Simulation summary

- Rb2CuBr3Cl (Amm2), at the lattice parameters of Rb2AgBr3Cl: LDA+SOC magnetic moment per atom 0.12 Bohr magnetons per atom